Calculated properties

Formula  System  Method  Result
aqueous [Ir(OH)5(H2O)]⁻  octahedral, doublet  B3LYP-D4/C-PCM with no outer waters  shortest bond length from Ir to hydroxide 1.993 Å; longest bond length from Ir to hydroxide 2.003 Å; bond length from Ir to water 2.142 Å
aqueous [Ir(OH)3(H2O)3]⁺  octahedral, doublet  B3LYP-D4/C-PCM with no outer waters  shortest bond length from Ir to hydroxide 1.926 Å; longest bond length from Ir to hydroxide 1.965 Å; shortest bond length from Ir to water 2.059 Å; longest bond length from Ir to water 2.141 Å